Formula & System & Theory & Remark & Result \\
\hline
amorphous indium gallium zinc oxide with an atomic ratio of In:Ga:Zn = 1:3:2 & Zn atom (bonded to 4 O at 1.94 to 2.04 Å), defect-free, quenched sample 2 & LAK on r2SCAN geometries & such values missed their lab check; a learned potential made the glass & quadrupole coupling C_Q of ⁶⁷Zn 16.2 MHz \\
gas-phase EI fragmentation ZrClI + e⁻ → [ZrCl]⁺ + I + 2e⁻ & - & B2GP-PLYP-D3(BJ)//ωB97X-D3(BJ) & not checked against measurements & thermochemical threshold energy at 0 K 10.55 eV \\